Calculated properties

K3NaFeCl6 (space group P2_1/m, monoclinic) (element: Fe) was studied in PBEsol+U+V, where its average U value from linear response theory equals 5.36 eV, its linear-response inter-site V averaged over the ligands equals -0.03 eV and its d character of the VBM (PBEsol+U+V) equals 0.0 %.
Mn2VCl6 (space group P-31m) (element: Mn) was studied in PBEsol+U+V, where its average U value from linear response theory equals 5.25 eV, its linear-response inter-site V averaged over the ligands equals 0.04 eV and its d character of the VBM (PBEsol+U+V) equals 20 %.
Within PBEsol+U+V, CuCrF6 (space group R-3, rhombohedral) (element: Cu) is found to have an average U value from linear response theory of 8.30 eV, a linear-response inter-site V averaged over the ligands of 1.26 eV and a d character of the VBM (PBEsol+U+V) of 30 %.
Li3Fe2O5 (space group C2/m, monoclinic) (element: Fe) was studied in PBEsol+U+V, where its average U value from linear response theory equals 6.47 eV, its linear-response inter-site V averaged over the ligands equals 1.11 eV and its d character of the VBM (PBEsol+U+V) equals 13 %.
MnCrCl6 (space group C2, monoclinic) (element: Mn) was studied in PBEsol+U+V, where its average U value from linear response theory equals 6.55 eV, its linear-response inter-site V averaged over the ligands equals 0.38 eV and its d character of the VBM (PBEsol+U+V) equals 9 %.
Within PBEsol+U+V, WBI2Cl4 (space group Pmma, orthorhombic) (element: W) is found to have an average U value from linear response theory of 2.98 eV, a linear-response inter-site V averaged over the ligands of 0.14 eV and a d character of the VBM (PBEsol+U+V) of 42 %.
Cs2VAs2 (space group Ibam, orthorhombic) (element: V) was studied in PBEsol+U+V, where its average U value from linear response theory equals 5.75 eV, its linear-response inter-site V averaged over the ligands equals 0.65 eV and its d character of the VBM (PBEsol+U+V) equals 0.0 %.
Within PBEsol+U+V, LiCuFeF6 (space group P2, monoclinic) (element: Cu) is found to have an average U value from linear response theory of 8.81 eV, a linear-response inter-site V averaged over the ligands of 0.94 eV and a d character of the VBM (PBEsol+U+V) of 25 %.
Within PBEsol+U+V, FeO (ferrous oxide) (space group Immm, orthorhombic) (element: Fe) is found to have an average U value from linear response theory of 6.64 eV, a linear-response inter-site V averaged over the ligands of 0.71 eV and a d character of the VBM (PBEsol+U+V) of 46 %.
Within PBEsol+U+V, RbVBr3 (space group P6_3/mmc, hexagonal) (element: V) is found to have an average U value from linear response theory of 5.03 eV, a linear-response inter-site V averaged over the ligands of 0.08 eV and a d character of the VBM (PBEsol+U+V) of 44 %.
CoCrF6 (space group P-1, triclinic) (element: Co) was studied in PBEsol+U+V, where its average U value from linear response theory equals 6.42 eV, its linear-response inter-site V averaged over the ligands equals 1.19 eV and its d character of the VBM (PBEsol+U+V) equals 33 %.
BaCrSi2O6 (space group P4/mmm, tetragonal) (element: Cr) was studied in PBEsol+U+V, where its average U value from linear response theory equals 6.80 eV, its linear-response inter-site V averaged over the ligands equals 1.10 eV and its d character of the VBM (PBEsol+U+V) equals 24 %.
CsVCl3 (space group P63/mmc) (element: V) was studied in PBEsol+U+V, where its average U value from linear response theory equals 5.17 eV, its linear-response inter-site V averaged over the ligands equals 0.20 eV and its d character of the VBM (PBEsol+U+V) equals 65 %.
Within PBEsol+U+V, CoMn2F6 (space group P2/m, monoclinic) (element: Mn) is found to have an average U value from linear response theory of 5.28 eV, a linear-response inter-site V averaged over the ligands of 0.76 eV and a d character of the VBM (PBEsol+U+V) of 51 %.
MnGeN2 (manganese germanium nitride) (space group I-42d, tetragonal) (element: Mn) was studied in PBEsol+U+V, where its average U value from linear response theory equals 6.94 eV, its linear-response inter-site V averaged over the ligands equals 0.81 eV and its d character of the VBM (PBEsol+U+V) equals 19 %.
FeF4 (iron(IV) fluoride) (space group P2_1/c, monoclinic) (element: Fe) was studied in PBEsol+U+V, where its average U value from linear response theory equals 6.40 eV, its linear-response inter-site V averaged over the ligands equals 1.24 eV and its d character of the VBM (PBEsol+U+V) equals 10 %.
VO (vanadium(II) oxide) (space group Pmmn, orthorhombic) (element: V) was studied in PBEsol+U+V, where its average U value from linear response theory equals 5.88 eV, its linear-response inter-site V averaged over the ligands equals 0.70 eV and its d character of the VBM (PBEsol+U+V) equals 76 %.
AlCrO3 (space group R-3, rhombohedral) (element: Cr) was studied in PBEsol+U+V, where its average U value from linear response theory equals 6.39 eV, its linear-response inter-site V averaged over the ligands equals 0.97 eV and its d character of the VBM (PBEsol+U+V) equals 15 %.
Mn7O6F2 (space group Imm2, orthorhombic) (element: Mn) was studied in PBEsol+U+V, where its average U value from linear response theory equals 6.25 eV, its linear-response inter-site V averaged over the ligands equals 0.82 eV and its d character of the VBM (PBEsol+U+V) equals 32 %.
Within PBEsol+U+V, Bi4Mn2Fe2O11 (space group P1) (element: Mn) is found to have an average U value from linear response theory of 7.16 eV, a linear-response inter-site V averaged over the ligands of 0.88 eV and a d character of the VBM (PBEsol+U+V) of 33 %.
Within PBEsol+U+V, Cs3CoS3 (space group Cmcm) (element: Co) is found to have an average U value from linear response theory of 5.99 eV, a linear-response inter-site V averaged over the ligands of 0.64 eV and a d character of the VBM (PBEsol+U+V) of 5 %.
FeScF6 (space group R-3, rhombohedral) (element: Fe) was studied in PBEsol+U+V, where its average U value from linear response theory equals 5.38 eV, its linear-response inter-site V averaged over the ligands equals 1.19 eV and its d character of the VBM (PBEsol+U+V) equals 21 %.
V3O5 (space group Cc) (element: V) was studied in PBEsol+U+V, where its average U value from linear response theory equals 6.38 eV, its linear-response inter-site V averaged over the ligands equals 1.21 eV and its d character of the VBM (PBEsol+U+V) equals 43 %.
NiF3 (nickel(III) fluoride) (space group C2/c, monoclinic) (element: Ni) was studied in PBEsol+U+V, where its average U value from linear response theory equals 9.68 eV, its linear-response inter-site V averaged over the ligands equals 1.62 eV and its d character of the VBM (PBEsol+U+V) equals 8 %.